According to HSE06, interstitial Ta in diamond cubic Si (Fd-3m) (charge 0, spin 1/2, about C3v symmetry, nucleus: Si with 4 Si at 2.35 to 2.48 Å and 1 Ta at 2.73 Å, 2.73 Å from the atom with the most spin, mean of 3 alike) (remark: sensitive to the k-mesh; the isotropic part lacks core polarization) has a Si-29 contact hyperfine constant of -7.90 MHz and an axial spin-dipolar term b of the ²⁹Si A-tensor (A∥ = a_iso + 2b) of -9.42 MHz.